Calculated properties

Cu3Au-type Ni3Sn, Al_Sn, 1 in every 8 substituted by PBEsol -> substitution energy -0.67 eV